1. Be2NiO3 (Cmc21): r²SCAN density 4.27 g/cm³, energy above competing phases 115 meV/atom, cohesive energy 5.72 eV/atom
2. Sn$_{16}$Pt$_{16}$S$_{15}$ (R3): r²SCAN density 9.81 g/cm³, cohesive energy 4.60 eV/atom